{"formula": "potassium sodium nickel nitride (KNa2Ni2N2)", "sg": "Immm", "xc": "r²SCAN+rVV10", "lowest principal plasma energy [eV]": 0.82, "flat-surface solar absorptance [%]": 60, "plasmonic quality factor −ε_1/ε_2 at 633 nm": 0.75, "R at 633 nm [%]": 40, "T_vis (daylight, 10 nm thick film) [%]": 88, "reflectance difference between polarizations at 633 nm [points]": 80}
{"formula": "ThSbTe", "sg": "P4/nmm", "case": "wavelength: 633, thickness: 10", "xc": "GGA-PBE", "lowest principal plasma energy [eV]": 1.15, "R at 633 nm [%]": 38, "plasmonic quality factor −ε_1/ε_2 at 633 nm": 0.00, "color coordinate L*": 71, "a* (+ red, − green)": -3, "yellowness (b*)": -4}
{"formula": "KCu4S3", "sg": "P4/mmm", "xc": "r²SCAN+rVV10", "lowest principal plasma energy [eV]": 1.22, "flat-surface solar absorptance [%]": 75, "plasmonic quality factor −ε_1/ε_2 at 1064 nm": 0.00, "R at 1064 nm [%]": 15, "T_vis (daylight, 10 nm thick film) [%]": 76, "reflectance difference between polarizations at 1064 nm [points]": 31}
{"formula": "Na4SnSb3", "sg": "Pmm2", "case": "wavelength: 633, thickness: 10", "xc": "GGA-PBE", "lowest principal plasma energy [eV]": 1.98, "photon-energy span of the optically clear window above the lowest-lying plasmon mode [eV]": 0.40, "R at 633 nm [%]": 58, "plasmonic quality factor −ε_1/ε_2 at 633 nm": 0.88, "color coordinate L*": 80, "a* (+ red, − green)": -4}